1. gas-phase reaction Ni(allyl)Cp + SiH(CH3)3 → NiHCp + Si(CH2CHCH2)(CH3)3: transition-state theory with Eckart tunneling on PBE0-D3(BJ)//ωB97X-D3(BJ) (remark: not checked against measurements; part of the path wasn't followed, so the barrier may be higher; needs a change of spin, so may be far slower) log10 of the singlet-channel high-pressure limiting rate coefficient in cm³ molecule⁻¹ s⁻¹ at 100 °C -30.4, log10 of the singlet-channel high-pressure limiting rate coefficient in cm³ molecule⁻¹ s⁻¹ at 200 °C -27.2, log10 of the singlet-channel high-pressure limiting rate coefficient in cm³ molecule⁻¹ s⁻¹ at 300 °C -25.0, log10 of the singlet-channel high-pressure limiting rate coefficient in cm³ molecule⁻¹ s⁻¹ at 400 °C -23.5
2. Cu2O (Pn-3m), Mg on Cu's site, net spin 1 μB at charge 0 and 0 μB at charge -1, in a metastable form at charge -1: DD-r2SCAN (remark: it has rearranged away from the named sites) acceptor level (0/-) above Ev 2.10 eV, acceptor level (0/-) below Ec 0.05 eV
3. otherwise H-passivated (110) surface of Ge, band of the rock of SiH3 bonded to Ge (2 modes per cell) at the reacting site before the step SiH3* → SiH* + H2(g) (at two bonded surface atoms (Ge-SiH3 and Ge-H)), 1.4 nm² cell: r2SCAN+rVV10 (remark: not checked against measurements) IR intensity per cell with the field normal to the surface 1.7 km/mol
4. cyclo[CCHCHCHCH]* → cyclo[CCCHCHCH]* + H* on Rh(100): harmonic transition-state theory on optB88-vdW//rev-vdW-DF2 (remark: the same calculation in rev-vdW-DF2 missed its lab check on barriers) log10 of the forward rate constant in s⁻¹ at 200 °C 7.3, log10 of the forward rate constant in s⁻¹ at 300 °C 8.3, log10 of the forward rate constant in s⁻¹ at 400 °C 9.1, log10 of the backward rate constant in site⁻¹ s⁻¹ at 300 °C and unit coverages 8.5
5. gas-phase ligand exchange Ni(dmap)2 + SiH(CH3)3 → NiH(dmap) + Si(CH3)3(OCH(CH2N(CH3)2)(CH3)), dmap: 1-dimethylamino-2-propoxide: PW6B95-D3(BJ)//ωB97X-D3(BJ) (remark: not checked against measurements) ΔH_rxn at 298 K 67.9 kJ/mol
6. reaction of H2O2 with ZrF3–OZr(OH)3 (model compound for ZrO2) in water that cleaves the Zr–O linkage but not the reagent's O–O bond, 3 further explicit waters, etchant at 1 mol/L, an alternative to the lowest path found, a path on which the metal first binds the new group: ωB97M-V/SMD//B3LYP-D4 (remark: this method missed its lab check; the metal has fewer neighbors than in many solids, so may react far more easily than its film; the metal may hold too few waters; ωB97M-V's barriers on metals are below measured ones; forms with a further bridge, which can be much lower, were left out) effective activation Gibbs energy at 25 °C (maximum rise above the lowest preceding minimum, reactants included) 59.8 kJ/mol
7. silicon dioxide (SiO2) (P3121), (01-11) slab, α-quartz structure, 16.7 Å slab, relaxed in the 1×1 cell, cut between atomic planes 0.94 Å apart, with O outermost on both sides, for the outermost O atom: r2SCAN (remark: the slab may have begun to change phase, so it may depend on the thickness; the clean faces are a reconstruction, which may need heat to form; may depend on the slab's thickness; the indices depend on the axes' setting, which may be turned 180° about c from the usual one) vertical shift from the bulk lattice site (positive towards the vacuum) -0.14 angstrom, in-plane displacement from the bulk position 2.57 angstrom, partial charge from Bader analysis -1.60 e, nearest O–Si separation 1.672 angstrom
8. Bi3SbTe6 (R-3m), C at the Te position, an ordered alloy, on the 6c site with 3 Bi neighbours at a mean 3.07 Å: DD-RSH-CAM nearest-neighbour distance dNN of C (neighbour: Bi), charge -1 2.32 angstrom, off-center distance of the C dopant, charge state -1 0.98 angstrom, nearest-neighbour distance dNN of C (neighbour: Bi), charge -2 2.25 angstrom, off-center distance of the C dopant, charge state -2 0.74 angstrom
9. hydrogenated a-SiC containing 42 atom % H (Si40C44H60 supercell), reaction Si-C + HBr → Si-Br + H-C of one molecule with one Si-C bond, lowest found in a search over such bonds: r2SCAN+rVV10 (remark: this method missed its lab check on reaction energies; the glass is a bond-switching model) ΔE_rxn (vs. free molecule + empty glass, negative = favourable) -1.53 eV
10. reaction C2H2* → 2 CH* on Al-terminated θ-CuAl2(001) precovered with 5.5 N per nm², 1.46 nm² cell: harmonic transition-state theory on optB88-vdW//rev-vdW-DF2 (remark: the same calculation in rev-vdW-DF2 missed its lab check on clean surfaces' barriers; the surface itself rearranges; the layer rearranges into a higher form than its reference, and a lower one may exist; an adsorbed state may be short-lived; the barrier may be too high, as the path starts above the reactants' lowest state) log10 of the forward rate constant in s⁻¹ at 200 °C 2.2, log10 of the forward rate constant in s⁻¹ at 300 °C 4.0, log10 of the forward rate constant in s⁻¹ at 400 °C 5.4
11. Sb_Ru substitutional defect in amorphous Ru50Zr50, mean over sites: RPBE on r2SCAN geometries (remark: the same calculation in r2SCAN missed its lab check; a learned potential made the glass; some hops differ from the host atom's; sites were chosen for an easy hop of the host's atom) vacancy-mechanism activation energy referenced to Ru self-diffusion, ΔEm − Eb with Eb positive for attraction -0.26 eV
12. CuAu-ordered GaAlAs2 (P-4m2), Ni on Ga's site, an ordered alloy: r2SCAN with HSE06 band edges (remark: a charge may not be stable; this method missed its lab check) lowest value of q among the stable charge states -2 e